Computed values

DFT (r2SCAN) run on K2ZrO3 (potassium zirconate) (space group Pnma, No. 62) finished: magnetic moment = 0.00 μ_B/atom
DFT (r2SCAN) run on intermetallic Y5Pt2(1 0 0) slab (space group C2/c, No. 15) finished: electron work function = 2.88 eV
DFT (r2SCAN) run on tantalum vanadium silicide Ta2V3Si (space group P63/mmc, No. 194) finished: elongation of the crystal's equilibrium form = 1.14, Wulff shape flatness = 1, percentage of total facet area from the dominant form in the equilibrium morphology = 31.2 %, area-weighted mean surface energy from the Wulff construction = 2.75 J/m², formation energy of a 5-nanometer particle = -0.066 eV/atom, sphericity Ψ of the equilibrium particle shape = 0.97
DFT (r2SCAN) run on intermetallic BaAu5Sn2 (space group Immm, No. 71) finished: computed bandgap = 0.00 eV
hybrid DFT (HSE06) run on Zn2PN3 (space group Cmc21) finished: volume per atom = 10.5 Å^3/atom
r²SCAN+rVV10 run on cadmium zinc telluride CdZn4Te5 (space group I-4, No. 82) finished: volume per atom = 29.3 Å^3/atom
r²SCAN+rVV10 run on GeBrF (space group Pnma, No. 62) finished: mass density = 4.04 g/cm^3, decomposition energy ΔE_d (compound minus competing phases) = 66 meV/atom, E_coh = 3.47 eV/atom
hybrid DFT (HSE06) run on SrGa2(SeO3)4 (space group P-1, No. 2), spin-unpolarized finished: computed bandgap = 5.81 eV